amorphous phase of In-Ga-Zn-O with 1:3:6 cation stoichiometry, O atom (of a hydroxyl; neighbours Ga at 1.89 Å (which has 4 O), Zn at 1.99 Å (4 O), Zn at 2.12 Å (5 O); H at 0.981 Å; 0.98 Å from the defect) at interstitial H (charge -1; as a hydroxyl; nearest metals Ga at 2.3 Å, Zn at 2.4 Å, Zn at 2.5 Å, Zn at 2.6 Å and Zn at 2.6 Å) by r2SCAN meta-GGA (remark: not checked against measurements; a learned potential made the glass; metals trap two of the electrons, and in HSE06 such forms are almost never as stable as charge +1; includes a lasting rearrangement of the glass; without the cell's charged background, about 0.2 eV higher per unit of positive charge; with the core hole its sign may differ) -> initial-state O 1s core-level shift (CLS) from the mean O binding energy in the defect-free film 1.13 eV, initial-state chemical shift of the O 1s XPS binding energy from the same atom's defect-free value 0.70 eV
dissociative electron attachment to gas-phase PFCl2 yielding F⁻ and PCl2 by B2GP-PLYP-D3(BJ)//ωB97X-D3(BJ) (remark: not checked against measurements) -> thermodynamic energy threshold E_thr at 0 K 1.56 eV
In-doped rocksalt Ga0.75Sc0.25N with 16.7% of the cation sites substituted, stress-free, one quasi-random Ga28Sc12In8N48 cell by r²SCAN+rVV10 (remark: this method missed its lab check) -> energy referenced to the wurtzite polymorph 416.4 meV per formula unit
gas-phase reaction PMe2(vinyl) → PMe2 + vinyl by r²SCAN-D4//PBE0-D3(BJ) (remark: not checked against measurements) -> bond dissociation enthalpy (BDE) at 298 K 320.9 kJ/mol
elementary step Ru(cyclo[CH2CHCHCHCHCH])(CO)3(ads) → Ru(CO)3(ads) + cyclo[CH2CHCHCHCHCH](ads) on the Ru(10-11) surface by optB88-vdW//rev-vdW-DF2 (remark: this method puts whole depositions too far uphill; a ligand is bound by another atom than usual) -> energy of reaction with all species adsorbed separately -0.53 eV
an antiparallel bilayer of ZrS2 on GaSe sliding from AbbA BaC to AbbA CbA stacking, sites lettered from the bottom, anions in capitals, strained to a common lattice by r²SCAN+rVV10 (remark: not checked against measurements; the shear stress is rough) -> peak interlayer shear stress (out of AbbA CbA stacking) 341 MPa
Zn(C2H5)(acac)(a) → Zn(C2H5)(a) + acac(a) on iridium(111), acac: acetylacetonate by rev-vdW-DF2 (remark: this method puts whole depositions too far uphill) -> energy of reaction with all species adsorbed separately 0.16 eV
the gas-phase dissociation SO2Cl2⁺ → SOCl2 + O⁺ by ωB97M-V//ωB97X-D3(BJ) (remark: not checked against measurements) -> dissociation energy at 0 K 5.93 eV
non-crystalline SiC hydrogenated to 42 at.% H (cell formula Si40C44H60), reaction Si-H + HF → Si-F + H2 of one molecule with one Si-H bond, at one 1.5 Å bond picked for a low product, with the attacked Si bonded to 1 H and 3 C, and the leaving H to 1 Si by PBE0-D3(BJ) on r²SCAN+rVV10 geometries (remark: barely checked against measurements; the glass is a bond-switching model; probably about 0.2 eV too low, to judge by coupled cluster on molecules) -> ΔE‡ (relative to the separated gas molecule and glass) 1.22 eV, barrier to reaction from the molecule's energetically most favourable state beside the bond 1.58 eV
gas-phase reaction BH → B + H by ωB97M-V//PBE0-D3(BJ) (remark: not checked against measurements) -> bond dissociation enthalpy (BDE) at 298 K 347.3 kJ/mol, Gibbs energy change on reaction at 298 K and 1 bar 319 kJ/mol, Gibbs energy change on reaction at 500 K and 1 bar 298 kJ/mol, Gibbs energy change on reaction at 700 K and 1 bar 277 kJ/mol
otherwise clean 1 ML Ge/Si(001)-(2×1), reaction SiHCl* → SiCl* + H* (decomposition of an adsorbed fragment; the group's H moves to a surface Ge atom that is bonded to its site) bridging neighbouring atoms of two dimers in one row (Ge and Ge), 2.36 nm² cell by RPBE//r²SCAN+rVV10 (remark: r2SCAN+rVV10 missed its lab check on barriers; a state with two lone dangling bonds may have a lower, spin-polarized form) -> activation barrier from the start of the path 0.85 eV, reverse reaction barrier 0.75 eV
gaseous NiCl2(thf), name: dichloro(tetrahydrofuran)nickel by PBE0-D3(BJ)//ωB97X-D3(BJ) (remark: not checked against measurements) -> ionization energy without geometry relaxation 9.69 eV, VEA 1.73 eV, AEA 1.96 eV, first VDE of the corresponding monoanion 2.29 eV
clean (100) surface of copper, reaction Hf(NEtMe)4 → Hf(NEtMe)3* + NEtMe* (Hf(NEtMe)4 = tetrakis(ethylmethylamido)hafnium), 1.01 nm² cell, gas at 10 Pa by transition-state theory on rev-vdW-DF2//r²SCAN+rVV10 (remark: this method missed its lab check on sticking probabilities; crowded by its periodic images; the product can fall back, so it assumes a further step that takes 1 s) -> log10 of the site-normalised net rate (s⁻¹) at 150 °C, parallel reactions not considered 3.2, log10 of the site-normalised net rate (s⁻¹) at 250 °C, parallel reactions not considered -0.8, log10 of the site-normalised net rate (s⁻¹) at 350 °C, parallel reactions not considered -3.5, log10 of the site-normalised net rate (s⁻¹) at 450 °C, parallel reactions not considered -5.4
Mg-Si co-doped wurtzite AlN with 16.7% Mg and 16.7% Si on the cation sites, (0001) film at 0% biaxial strain, one quasi-random Al32Mg8Si8N48 cell by r²SCAN+rVV10 -> effective coordination number around N 3.7, average length of bonds to N 1.870 angstrom
Ga-site W with added H close to the a-Al2O3/a-InGa3Zn2O8 interface, 6.3 Å into the amorphous InGa3Zn2O8 from interface 1 by HSE06 hybrid DFT (remark: one site in one model; includes a wider rearrangement of the stack; an unsure charge correction; not checked against measurements) -> energy of reaction for passivation, atoms referenced to H2 molecules, Fermi energy at midgap of a-InGa3Zn2O8 (negative = exothermic) -2.88 eV
amorphous SiO2 with 4.1 OH per nm², reaction Ru(dmbd)(CO)3 → Ru(dmbd)(CO)2* + CO (Ru(dmbd)(CO)3 = tricarbonyl(2,3-dimethylbutadiene)ruthenium) at a full inhibitor layer of trimethoxy(propyl)silane (bound by Si(nPr)(OMe)3 + H* → SiC5H13O2* + CH4O; 2.8 per nm²), 1.45 nm² cell by r²SCAN+rVV10 (remark: not checked against measurements; from a constrained structure, not a true saddle; one patch of a glass that a learned potential made; the slab has a lower form) -> transition-state energy referenced to the reactants at infinite separation 4.21 eV, activation barrier relative to the adsorbed state 4.81 eV
gas-phase reaction Al(MeCp)I2 → Al(MeCp)I + I by a collision-limit estimate on ωB97M(2)//PBE0-D3(BJ) with Lindemann falloff (remark: not checked against measurements) -> log10(k_max / s⁻¹) at 300 °C in 100 Pa N2, with k_max an upper bound on the rate constant -12.0
splitting of chemisorbed Nb(CH3)2 into adsorbed Nb(CH2)(CH3) and a hydrogen adatom on Si-terminated NbSi2(10-12) by harmonic transition-state theory on optB88-vdW//rev-vdW-DF2 (remark: the same calculation in rev-vdW-DF2 missed its lab check on barriers; a bond is so stretched that an adsorbate may be little more than its pieces) -> lg(k_fwd/s⁻¹) at 200 °C 4.6, lg(k_fwd/s⁻¹) at 300 °C 6.0, lg(k_fwd/s⁻¹) at 400 °C 7.0
InGaZnO4 with an amorphous structure, O atom (of a hydroxyl; neighbours In at 2.15 Å (which has 6 O), In at 2.25 Å (6 O), In at 2.51 Å (6 O); H at 0.991 Å; 0.99 Å from the defect) at interstitial H (charge +1; as a hydroxyl; nearest metals In at 2.5 Å, In at 2.7 Å, Ga at 2.7 Å, Ga at 2.9 Å and In at 3.1 Å) by LAK on r²SCAN geometries (remark: such values missed their lab check; a learned potential made the glass) -> ¹⁷O NMR quadrupolar coupling parameter C_Q -5.05 MHz, asymmetry parameter η of the electric field gradient tensor 0.48
amorphous indium-gallium oxide (3:1 In:Ga), O atom (bonded to 3 In; 3.61 Å from the defect) at an O vacancy (charge +2; the missing O was bonded to 2 In and 1 Ga; nearest metals In at 2.1 Å, Ga at 2.4 Å, In at 2.8 Å, In at 3.1 Å and In at 3.5 Å) by r2SCAN meta-GGA (remark: such values missed their lab check; a learned potential made the glass; includes a lasting rearrangement of the glass) -> ¹⁷O NMR quadrupolar coupling parameter C_Q 5.96 MHz, asymmetry parameter η of the electric field gradient tensor 0.22
(-111)-oriented monoclinic HfO2 after surface hydroxylation (2.3 × 10¹⁴ terminal and 2.3 × 10¹⁴ bridging OH groups/cm²), O atom (in HMoO3; bonded to Mo, and to Hf of the surface; one of 2 alike) of the adsorbed product of the step O-MoO2Cl* + H2O → O-MoO2(OH)* + HCl (earlier: MoO2Cl2 binds at O-H and loses Cl as HCl), coverage 0.76 per nm² by PBEsol ΔSCF on r²SCAN+rVV10 geometries (remark: not checked against measurements; the product may have lower forms) -> chemical shift ΔEb of the oxygen 1s binding energy relative to oxygen bonded to molybdenum in MoO2Cl2 vapour -2.51 eV
single Fe atom on freestanding 1H-WSe2 monolayer with two adjacent Se column vacancies (four Se atoms missing) by HSE06+rVV10 on r²SCAN+rVV10 geometries (remark: not checked against measurements; assumes that the spin changes freely; leaving the opening costs more) -> cross-layer diffusion barrier starting at the landing site 1.62 eV
rhombohedral GeTe, Cr substitutional on Ge by r²SCAN+rVV10 with HSE06 band edges (remark: spin-orbit coupling matters here, and is left out; less sure for a partly filled d or f shell; a charge may not be stable; this method missed its lab check) -> donor level (+1/0) above Ev 0.11 eV, donor level (+1/0) below Ec 0.61 eV
HfF4 (100), reaction Hf* + 4 F* + NH3(g) → Hf vacancy + HfF4(NH3)(g) at a top Hf atom (originally bonded to 6 F), 1.52 nm² cell by ωB97M-V//r²SCAN+rVV10 (remark: not checked against measurements) -> overall reaction energy per removed atom 2.57 eV
amorphous phase of In-Ga-Zn-O with 1:1:2 cation stoichiometry, O atom (bonded to 1 Ga and 3 Zn; 2.94 Å from the defect) at an O vacancy holding one H (charge -1; as H on metal; the missing O was bonded to 1 In and 2 Zn; nearest metals Zn at 1.6 Å, Zn at 1.9 Å, In at 2.0 Å, Zn at 3.0 Å and Zn at 3.1 Å) by HSE06 on r²SCAN geometries (remark: such values missed their lab check; a learned potential made the glass; it may ionize in a larger cell; metals trap two of the electrons, and in HSE06 such forms are almost never as stable as charge +1) -> ¹⁷O NMR quadrupolar coupling parameter C_Q -1.13 MHz
the reaction Mo((CH3)3CN)2(N(CH3)2)2* → Mo((CH3)3CN)2(CH3NCH2)(N(CH3)2)* + H* on Si-terminated tetragonal MoSi2(112) by rev-vdW-DF2 (remark: this method puts whole depositions too far uphill) -> energy of reaction with all species adsorbed separately 0.04 eV
amorphous Al2O3 with 7.2 OH per nm², reaction HfCp2Me2 → Hf(C5H5)2Me* + Me* (HfCp2Me2 = bis(cyclopentadienyl)dimethylhafnium), 1.11 nm² cell, gas at 10 Pa by transition-state theory on optB88-vdW//r²SCAN+rVV10 (remark: r2SCAN+rVV10 missed its lab check on sticking probabilities; includes a surface proton's move; one patch of a glass that a learned potential made; other bonds change too; the slab has a lower form; with estimated vibrations) -> log10 of the surface reaction rate constant relative to the adsorbed state, k in s⁻¹, T = 250 °C 1.3
beta-Ga2O3 (C2/m), Hg on Ga's site, on the Ga site with 6 O neighbours at a mean 2.00 Å, net spin 1 μB at charge 0 and 0 μB at charge -1 by HISS (remark: the host also self-traps holes; such values missed their lab check) -> Eem for hole capture at q = -1 (vertical, if radiative) 1.01 eV, optical ionization energy (vertical) for hole detrapping from charge 0 3.29 eV
gaseous AlF3(thf), name: trifluoro(tetrahydrofuran)aluminium by binary-encounter-Bethe (BEB) theory on Hartree-Fock orbitals with an ωB97M-V threshold (remark: not checked against measurements) -> total electron-impact ionization cross section at the peak 14.8 Å², electron energy at the ionization cross section maximum 96 eV
organosilicate glass (SiCOH) with one methyl group to three Si (modelled as Si30C10O55H30), reaction Si-CH3 + H2 → Si-H + CH4 of one molecule with one Si-CH3 bond, at one 1.84 Å bond picked as typical, with the attacked Si bonded to 3 O and 1 C, and the leaving C to 3 H and 1 Si at angles of 111°, 111° and 111° to the bond by transition-state theory on r²SCAN+rVV10 (remark: not checked against measurements; the glass is a bond-switching model; other bonds change too; no tunnelling or back reaction) -> log10 of the frequency factor in s⁻¹ at 900 °C, zero-point term included 10.0
ε-InAu3, with the a axis shorter than b by LAK (remark: not checked against measurements) -> areal ballistic conductance for transport normal to the (001) plane 0.736 ×10¹⁵ S/m², areal ballistic conductance for transport normal to the (100) plane 0.832 ×10¹⁵ S/m², areal ballistic conductance for transport normal to the (010) plane 0.819 ×10¹⁵ S/m², areal ballistic conductance for transport normal to the (110) plane 0.843 ×10¹⁵ S/m², areal ballistic conductance for transport normal to the (101) plane 0.812 ×10¹⁵ S/m², areal ballistic conductance for transport normal to the (011) plane 0.783 ×10¹⁵ S/m²
reaction Al(MeCp)Cl* → AlCl* + (MeCp)* on Al/Sc-terminated Al3Sc(111) by RPBE//rev-vdW-DF2 (remark: this method puts whole depositions too far uphill) -> energy of reaction with all species adsorbed separately -0.58 eV